Simulation summary

Mn(Ru) (13-fold site) in MoRu₃Si₂ [P4/mmm] (1/12 substitution) was studied in HSE06 hybrid DFT (remark: doubtful: the cell isn't fully relaxed), where its density of electronic states g(E) within roughly 0.4 eV on either side of the Fermi level equals 0.303 states/eV per atom.

NbVCu₂Ge₄ [P4mm] was studied in TPSS, where its density of electronic states g(E) within roughly 0.4 eV on either side of the Fermi level equals 0.299 states/eV per atom.

V(Hf) (q = 0) (site 1 of 2) in CaHf₄S₈ [R-3m] (26-atom supercell) was studied in HISS (remark: doubtful), where its density of electronic states g(E) within roughly 0.4 eV on either side of the Fermi level equals 0.234 states/eV per atom.

Br substituting for Se in Nb5Se4 [I4/m] (1 in 12) was studied in HSE06 hybrid DFT, where its density of electronic states g(E) within roughly 0.4 eV on either side of the Fermi level equals 0.415 states/eV per atom.

Ge(Al) in InGaAlSb₃ [Amm2] (1/4 substitution) was studied in MVS, where its density of electronic states g(E) within roughly 0.4 eV on either side of the Fermi level equals 0.285 states/eV per atom.

V(La) (q = 0) (next to 2 Au and 5 Pt) in La₄Pt₃Au [Pmm2] (32-atom supercell) was studied in r2SCAN+SOC, where its density of electronic states g(E) within roughly 0.4 eV on either side of the Fermi level equals 0.710 states/eV per atom.

Within r2SCAN+SOC, V(Br) (q = 0) in La₅Sb₃Br [P6₃/mcm] (36-atom supercell) is found to have a density of electronic states g(E) within roughly 0.4 eV on either side of the Fermi level of 0.795 states/eV per atom.

Within WC, MgY2 [P4/mmm] is found to have a density of electronic states g(E) within roughly 0.4 eV on either side of the Fermi level of 1.307 states/eV per atom.